[DFT (PBEsol)] CsRu2As2 (I4/mmm, #139), neutral O_i, 25-atom supercell, referenced to the pure elements: E_f = -2.01 eV
[PET-MAD-S 1.6 (machine-learned potential)] Nb5WCN5 (Cm, #8), neutral V_N (site 4 of 5), 36-atom supercell, referenced to the pure elements: E_f = 1.49 eV
[DFT (LDA)] Pb4SSe2Te (P-1), neutral S vacancy, 32-atom cell, from the pure elements (remark: doubtful): E_f = 2.25 eV
[DFT (r2SCAN)] W3VS5Se3 (P3m1), neutral W vacancy (site 2 of 3), 36-atom cell, from the pure elements (remark: doubtful: it includes the strain energy of another functional's geometry): E_f = 5.78 eV
[DFT (r2SCAN)] NpPd3 (Pm-3m), neutral Pd vacancy, 32-atom cell, Pd-rich (remark: doubtful: it includes the strain energy of another functional's geometry): E_f = 0.25 eV
[MACE-MPA-0 (machine-learned potential)] Ti3Nb2Al2C3 (R-3m, #166), neutral V_Al, 40-atom supercell, referenced to the pure elements: E_f = 2.54 eV
[DFT (PBEsol)] PdAgO3 (Cmmm, #65), neutral Ag_Pd, 30-atom supercell, referenced to the pure elements: E_f = 1.73 eV
[mBEEF] CuTiO3 (P-1, #2), neutral Ti_Cu, 30-atom supercell, referenced to the pure elements (remark: doubtful: it includes the strain energy of another functional's geometry): E_f = -5.47 eV
[DFT (r2SCAN)] NbAuAl (I4mm, #107), neutral V_Al, 27-atom supercell, referenced to the pure elements: E_f = 1.71 eV
[rev-vdW-DF2] Sc3Ir3Ge2Si (P31m), neutral Ir vacancy, 27-atom cell, from the pure elements (remark: doubtful: it includes the strain energy of another functional's geometry): E_f = 2.61 eV
[SevenNet-0 (machine-learned potential)] IrPd3 (I4/mmm), neutral O interstitial, 32-atom cell, Ir-rich: E_f = 0.74 eV
[DFT (LDA)] Sc3As2 (Pnma, #62), neutral V_As (7-fold site), 40-atom supercell, As-rich conditions (remark: doubtful: it includes the strain energy of another functional's geometry): E_f = 4.54 eV